| Formula | Symmetry | Functional | net spin moment [μ_B/atom] |
|---|---|---|---|
| Mn2As | P4/nmm | r2SCAN | 2.49 |